DFT results

crystal	space group	system	functional	strain normal to the (001) plane [%]
Nb2SiC	P4/mmm	-1% biaxial strain in the (001) plane	PBE	0.361